{"compound": "ZrAuGa", "space_group": "P-6m2", "system": "(11-20) surface, 6.5 Å film", "method": "r2SCAN meta-GGA", "mean distance to the nearest neighbour [Å]": 2.664, "distance between the film's outermost nuclei [Å]": 4.848, "shortest distance between two atoms [Å]": 2.555}
{"compound": "HfAg7Au", "space_group": "Imm2, #44", "method": "DFT (PBEsol)", "density of states within about 0.4 eV of the Fermi level [states/eV per atom]": 0.525, "energy of mixing from HfAu8 and HfAg8 in the I4/mmm structure [meV/atom]": -9.241}